Calculated properties

Calculations on Si dangling bond with two N and one O back bonds near the Si(001)/Si2N2O interface (3.4 Å into the amorphous Si2N2O from interface 2, total charge 0, reaction: Si• + H2 → Si-H + H) with r2SCAN meta-GGA (remark: one path at one site in one model; the released atom ends up bonded, not free; not checked against measurements) yield an energy of the reaction-path starting point relative to the neutral dangling bond and H2 at infinite separation of 0.33 eV, a ΔETS vs. DB⁰ + H2(g) of 1.12 eV and a reaction energy at infinite separation of reactants and products of 0.98 eV.
With LC-ωPBE, we obtain for a Ga dangling bond back-bonded to three N atoms near the interface of SiO2 on the polar faces of Al0.25Ga0.75N (0.6 Å into the Al0.25Ga0.75N from interface 1, the metal face, (0001), of Al0.25Ga0.75N against SiO2, total charge 0, reaction: Ga• + H2 → Ga-H + H) (remark: one path at one site in one model; the H2 is bound to the site; the released atom ends up bonded, not free; not checked against measurements) an energy of the reaction-path starting point relative to the neutral dangling bond and H2 at infinite separation of -0.29 eV, a ΔETS vs. DB⁰ + H2(g) of 0.99 eV, an energy of the final state with respect to the neutral dangling bond plus free H2 of -0.25 eV and a reaction energy at infinite separation of reactants and products of 1.02 eV.
Calculations on a C dangling bond backed by three Si near the nitrided SiO2/4H-SiC interface on the polar faces (0.9 Å into the 4H-SiC from interface 2, the C face, (000-1), of 4H-SiC against nitrided SiO2, total charge 0, reaction: C• + H2 → C-H + H) with r2SCAN meta-GGA (remark: one path at one site in one model; the same calculation in HSE06 missed its lab check) yield an energy of the reaction-path starting point relative to the neutral dangling bond and H2 at infinite separation of 0.62 eV, a ΔETS vs. DB⁰ + H2(g) of 0.76 eV, an energy of the final state with respect to the neutral dangling bond plus free H2 of 0.67 eV and a reaction energy at infinite separation of reactants and products of 0.39 eV.
With RPBE, we obtain for a near-interface N dangling bond back-bonded to three Ga atoms in SiO2/GaN(1-100) (0.7 Å into the GaN from interface 2, total charge 0, reaction: N• + H2 → N-H + H) (remark: one path at one site in one model; not checked against measurements) an energy of the reaction-path starting point relative to the neutral dangling bond and H2 at infinite separation of 0.09 eV, a ΔETS vs. DB⁰ + H2(g) of 0.40 eV, an energy of the final state with respect to the neutral dangling bond plus free H2 of -0.13 eV and a reaction energy at infinite separation of reactants and products of -0.21 eV.
Calculations on an N dangling bond (backed by three Ga) near the interface of Si3N4 on the polar faces of GaN (0.8 Å into the GaN from interface 2, the N face, (000-1), of GaN against Si3N4, total charge 0, reaction: N• + H2 → N-H + H) with r²SCAN+rVV10 (remark: one path at one site in one model; the released atom ends up bonded, not free; the start is hardly a minimum; the reactants have a lower arrangement; not checked against measurements) yield an energy of the reaction-path starting point relative to the neutral dangling bond and H2 at infinite separation of 0.24 eV.
Calculations on a Si DB (back bonds: 2 Ge, 1 O) near the HfO2/SiO2/Si0.75Ge0.25(001) interface (Si0.75Ge0.25 pseudomorphic to Si) (0.4 Å into the Si0.75Ge0.25 from interface 4, the lower (001) face of Si0.75Ge0.25 against SiO2, total charge 0, reaction: Si• + H2 → Si-H + H) with LC-ωPBE (remark: one path at one site in one model; the released atom ends up bonded, not free; the same calculation in HSE06 missed its lab check) yield an energy of the reaction-path starting point relative to the neutral dangling bond and H2 at infinite separation of -0.11 eV, a ΔETS vs. DB⁰ + H2(g) of 0.86 eV and a reaction energy at infinite separation of reactants and products of 0.76 eV.
With r²SCAN+rVV10, we obtain for Si dangling bond with two N and one O back bonds near the Si(001)/Si4O5N2 interface (1.9 Å into the amorphous Si4O5N2 from interface 1, total charge 0, reaction: Si• + H2 → Si-H + H) (remark: one path at one site in one model; not checked against measurements) an energy of the reaction-path starting point relative to the neutral dangling bond and H2 at infinite separation of -0.13 eV, a ΔETS vs. DB⁰ + H2(g) of 0.48 eV, an energy of the final state with respect to the neutral dangling bond plus free H2 of 0.37 eV and a reaction energy at infinite separation of reactants and products of 0.54 eV.
With HSE06 hybrid DFT, we obtain for a Si dangling bond (backed by three O) near the interface of SiO2 on Si(001) under 1.5% biaxial tension (3.6 Å into the amorphous SiO2 from interface 2, total charge 0, reaction: Si• + H2 → Si-H + H) (remark: one path at one site in one model; this method missed its lab check) an energy of the reaction-path starting point relative to the neutral dangling bond and H2 at infinite separation of 0.01 eV, a ΔETS vs. DB⁰ + H2(g) of 0.48 eV, an energy of the final state with respect to the neutral dangling bond plus free H2 of 0.33 eV and a reaction energy at infinite separation of reactants and products of 0.31 eV.